Simulation summary

AM05 gives Al2NP (P-4m2) (Pm order with 67% unlike pairs) (remark: doubtful: it includes the strain energy of another functional's geometry) an energy relative to the R3m ordering of -56.53 meV atom⁻¹. EAM (force field) gives CoPd (P-6m2, no. 187) (-0.75% [0001] uniaxial strain) a volume of 13 Å³/atom.